According to HSEsol, neutral calcium on the rhodium site (CaRh) in rhombohedral In3RhCa2 (R-3m) (24-atom cell) has a density of states within about 0.4 eV of the Fermi level of 0.398 states/eV per atom.